First-principles data

| Compound | Symmetry | Method | Formation energy from the elements [eV per atom] |
|---|---|---|---|
| NbTaRuC | P-6m2, #187 | r2SCAN+SOC | -0.46 |